Q: What does DFT (r2SCAN) give for BaNbRhAs₂ (space group I4̄m2) (remark: metallic, and in good metals electrons carry most of the heat)?
A: The bulk over shear modulus is 3.63, the longitudinal sound speed is 3.85 km/s, the transverse sound speed is 1.73 km/s, the mean sound speed is 1.95 km/s, the Debye temperature is 204 K and the minimum lattice thermal conductivity is 0.50 W/(m K).

Task: estimate the DFT (r2SCAN) result for Sc6Ru5In (space group Immm) (remark: metallic, and in good metals electrons carry most of the heat).
Answer: bulk over shear modulus 2.22, longitudinal sound speed 5.52 km/s, transverse sound speed 2.93 km/s, mean sound speed 3.27 km/s, Debye temperature 378 K and minimum lattice thermal conductivity 0.95 W/(m K)

Q: What does DFT (r2SCAN) give for HfZn3 (space group Pm-3m) (remark: metallic, and in good metals electrons carry most of the heat)?
A: The bulk over shear modulus is 2.79, the longitudinal sound speed is 4.14 km/s, the transverse sound speed is 2.04 km/s, the mean sound speed is 2.29 km/s, the Debye temperature is 271 K and the minimum lattice thermal conductivity is 0.72 W/(m K).

Q: What does r2SCAN+rVV10 give for C₆H₅BKN₃ (space group P1̄)?
A: The bulk over shear modulus is 2.27, the longitudinal sound speed is 3.48 km/s, the transverse sound speed is 1.83 km/s, the mean sound speed is 2.05 km/s, the Debye temperature is 259 K and the minimum lattice thermal conductivity is 0.71 W/(m K).

Task: estimate the DFT (r2SCAN) result for Rh₂Pt (space group Pnma) (remark: metallic, and in good metals electrons carry most of the heat).
Answer: bulk over shear modulus 2.07, longitudinal sound speed 5.44 km/s, transverse sound speed 2.95 km/s, mean sound speed 3.29 km/s, Debye temperature 404 K and minimum lattice thermal conductivity 1.1 W/(m K)

Q: What does DFT (r2SCAN) give for Lu₈Te (space group P6̄2m) (remark: metallic, and in good metals electrons carry most of the heat)?
A: The bulk over shear modulus is 1.33, the longitudinal sound speed is 3.25 km/s, the transverse sound speed is 1.99 km/s, the mean sound speed is 2.20 km/s, the Debye temperature is 214 K and the minimum lattice thermal conductivity is 0.43 W/(m K).

Task: estimate the r2SCAN+U result for Mg₁₄CoMnO₁₆ (space group P4/mmm).
Answer: bulk over shear modulus 1.35, longitudinal sound speed 9.25 km/s, transverse sound speed 5.65 km/s, mean sound speed 6.24 km/s, Debye temperature 879 K and minimum lattice thermal conductivity 2.6 W/(m K)

Q: What does DFT (r2SCAN) give for Y₆P₃TeSe₂ (space group C2/m) (remark: metallic, and in good metals electrons carry most of the heat)?
A: The bulk over shear modulus is 1.52, the longitudinal sound speed is 5.44 km/s, the transverse sound speed is 3.22 km/s, the mean sound speed is 3.57 km/s, the Debye temperature is 367 K and the minimum lattice thermal conductivity is 0.79 W/(m K).

Task: estimate the r2SCAN+rVV10 result for Nb3ICl7 (space group P3m1).
Answer: bulk over shear modulus 1.73, longitudinal sound speed 3.30 km/s, transverse sound speed 1.89 km/s, mean sound speed 2.09 km/s, Debye temperature 213 K and minimum lattice thermal conductivity 0.46 W/(m K)

Q: What does r2SCAN+U give for YCu₃Ni₄O₁₂ (space group Im3̄) (remark: metallic, and in good metals electrons carry most of the heat)?
A: The bulk over shear modulus is 2.18, the longitudinal sound speed is 7.30 km/s, the transverse sound speed is 3.89 km/s, the mean sound speed is 4.35 km/s, the Debye temperature is 616 K and the minimum lattice thermal conductivity is 1.9 W/(m K).

Q: What does DFT (r2SCAN) give for LaPdAl4 (space group Cmcm) (remark: metallic, and in good metals electrons carry most of the heat)?
A: The bulk over shear modulus is 1.55, the longitudinal sound speed is 5.66 km/s, the transverse sound speed is 3.33 km/s, the mean sound speed is 3.69 km/s, the Debye temperature is 408 K and the minimum lattice thermal conductivity is 0.95 W/(m K).

Q: What does DFT (r2SCAN) give for Nb₂Ni₁₂P₇ (space group P6̄) (remark: metallic, and in good metals electrons carry most of the heat)?
A: The bulk over shear modulus is 2.71, the longitudinal sound speed is 6.53 km/s, the transverse sound speed is 3.25 km/s, the mean sound speed is 3.64 km/s, the Debye temperature is 482 K and the minimum lattice thermal conductivity is 1.4 W/(m K).